Computed values

## Bi5 cluster on H-terminated Si(111) (one H per top Si atom), no reaction with the surface
rev-vdW-DF2 results
remark: the same calculation in r2SCAN+rVV10 missed its lab check
energy of the heaped or upright form less the flat-lying form: -0.94 eV

## quartz (SiO2) [P3_221, #154], Ga_Si-N_O associate, charge 0, spin 1, about C1 symmetry, nucleus: O with 1 Si at 1.59 Å and 1 Ga at 1.77 Å, 2.8 Å from the atom with the most spin
r2SCAN on HSE06 geometries results
¹⁷O nuclear quadrupole coupling e²Qq/h: -4.53 MHz
net spin within the atom's Voronoi cell: 0.058 electrons

## polar orthorhombic (Pca21) HfO2 with In on 6.25% of the cation sites and compensating vacancies on 1.56% of the O sites, (001) film, in-plane biaxial strain -2%, a single quasi-random Hf30In2O63 configuration
DFT-LDA results
remark: not checked against measurements
mean static k value at fixed strain: 19.7
film k value (static, out-of-plane, fixed strain): 20.8
tr(ε_∞)/3: 5.13
clamped static relative permittivity along a (long axis): 17.5
strain-clamped static dielectric constant ε_bb: 20.8
static k value along the polar c axis at fixed strain: 20.8

## reaction Ir(MeCp)(cod)* → Ir(cyclo[C(CH2)CHCHCHCH])(cod)* + H* on Ir(111) precovered with 1.2 (MeCp) per nm², 1.61 nm² cell, cod: 1,5-cyclooctadiene
optB88-vdW//rev-vdW-DF2 results
remark: the same calculation in rev-vdW-DF2 missed its lab check on clean surfaces' barriers; it binds differently on the clean surface
transition-state destabilisation relative to the clean surface, both energies referenced to the gas (positive = less stable): 0.32 eV